First-principles data

## tetragonal Cs3Au2Br(101) slab (space group P4/mmm, No. 123), 8.0 Å film
MS1 results
calculated band gap Eg: 1.46 eV

## orthorhombic Ta5Ru6Cu(001) slab (space group Immm, No. 71), 13.1 Å film
hybrid DFT (HSE06) results
calculated band gap Eg: 0.00 eV

## Mg2SbAsTe4Br2 (space group Cm)
DFT (r2SCAN) results
calculated band gap Eg: 1.28 eV

## Sr2IrGe (space group Amm2)
BLYP results
calculated band gap Eg: 0.00 eV

## orthorhombic Cs2PdSb2 (space group Cmcm, No. 63)
hybrid DFT (HSE06) results
calculated band gap Eg: 1.34 eV

## ScGaN2 (space group R-3m)
hybrid DFT (HSE06) results
calculated band gap Eg: 2.62 eV

## tetragonal MoNi2 (space group I4/mmm, No. 139)
DFT (r2SCAN) results
calculated band gap Eg: 0.00 eV

## monoclinic Zr2S3Se (space group C2/m, No. 12), 2D slab, 1 layer
rVV10 results
calculated band gap Eg: 0.90 eV